Simulation summary

GGA-PBEsol predicts that the (10-10) surface of Zr2AlN [P63/mmc] (14.0 Å film) has a specific surface energy of 2.4 J/m^2.